Computed values

| Crystal | System | Functional | Remark | Result |
|---|---|---|---|---|
| O vacancy in the vicinity of the a-In3GaZn2O8/a-HfO2 interface | 6.0 Å into the amorphous HfO2 from interface 2, total charge +2, reaction: H in the O vacancy + H on a nearby anion → the vacancy + H2 | r²SCAN + harmonic transition-state theory | one path at one site in one model; only H's modes are counted; no tunnelling; not checked against measurements | kf,H/kf,D at 125 °C 3.7; kf,H/kf,D at 400 °C 2.3; deuterium kinetic isotope effect (kH/kD) for the backward reaction at 125 °C 2.3; deuterium kinetic isotope effect (kH/kD) for the backward reaction at 400 °C 2.1 |
| O vacancy in the near-interface region of SiO2 on polar-face 4H-SiC | 0.9 Å into the amorphous SiO2 from interface 1, the Si face, (0001), of 4H-SiC against SiO2, total charge 0, reaction: Si-Si + H2 → Si-H + H-Si | r²SCAN + harmonic transition-state theory | one path at one site in one model; may include a change elsewhere in the stack; only H's modes are counted; no tunnelling; not checked against measurements | kf,H/kf,D at 125 °C 2.3; kf,H/kf,D at 400 °C 2.1; deuterium kinetic isotope effect (kH/kD) for the backward reaction at 125 °C 2.6; deuterium kinetic isotope effect (kH/kD) for the backward reaction at 400 °C 1.9 |
| threefold-coordinated Si atom bonded to two Si and one O, close to the interface of HfO2/SiO2 on Si(001) | 0.6 Å into the Si from interface 1, the upper (001) face of Si against SiO2, total charge 0, reaction: Si-H + NH3 → Si-NH2 + H2 | r²SCAN + harmonic transition-state theory | one path at one site in one model; an end point may not be fully relaxed; only H's modes are counted; no tunnelling; not checked against measurements | kf,H/kf,D at 125 °C 2.4; kf,H/kf,D at 400 °C 1.8; deuterium kinetic isotope effect (kH/kD) for the backward reaction at 125 °C 1.1; deuterium kinetic isotope effect (kH/kD) for the backward reaction at 400 °C 1.4 |
| O vacancy near the interface of SiO2 on Si0.75Ge0.25(001) strained to Si | 5.7 Å into the amorphous SiO2 from interface 1, total charge 0, reaction: Si-Si + H2 → Si-H + H-Si | r²SCAN + harmonic transition-state theory | one path at one site in one model; only H's modes are counted; no tunnelling; not checked against measurements | kf,H/kf,D at 125 °C 2.3; kf,H/kf,D at 400 °C 2.1; deuterium kinetic isotope effect (kH/kD) for the backward reaction at 125 °C 2.6; deuterium kinetic isotope effect (kH/kD) for the backward reaction at 400 °C 1.9 |
| Si4O5N2 on Si(001) | Si dangling bond (backed by three Si, a model of the Pb1 centre) near the interface, 1.0 Å into the Si from interface 2, total charge 0, reaction: Si-H → bare Si + H on a nearby anion | r²SCAN + harmonic transition-state theory | one path at one site in one model; only H's modes are counted, with one too many at the saddle; no tunnelling; the same calculation in HSE06 missed its lab check | kf,H/kf,D at 125 °C 1.3; kf,H/kf,D at 400 °C 1.2 |
| a Si dangling bond (backed by three Si) near the interface of SiO2 on Si(001) | 0.7 Å into the Si from interface 2, total charge +1, reaction: Si-H + H in a bond of the channel → bare Si + H2 | r²SCAN + harmonic transition-state theory | one path at one site in one model; the reactants have a lower arrangement; only H's modes are counted; no tunnelling; the same calculation in HSE06 missed its lab check | kf,H/kf,D at 125 °C 2.2; kf,H/kf,D at 400 °C 1.7 |